## BaScAs in P4/nmm, (101) face, 11.9 Å slab
r2SCAN+SOC results
remark: doubtful: it includes the strain energy of another functional's geometry
surface energy γ: 0.86 J m⁻²

## Sc6PtSe2 in P-62m, (10-10) surface, 12.9 Å film
HSE12s results
near-Fermi-level density of states (DOS, window half-width ≈ 0.2 eV): 0.805 states/eV per atom